First-principles data

Within PBE0-D3(BJ), gaseous CoI3 (remark: a ground state's spin is unsure) is found to have a shortest Co-I distance (centre to ligand) of 2.425 Å, a longest Co-I distance (centre to ligand) of 2.548 Å, an intrinsic atomic orbital charge on the central Co of 0.98 e and a Bader charge on the central Co of 0.86 e.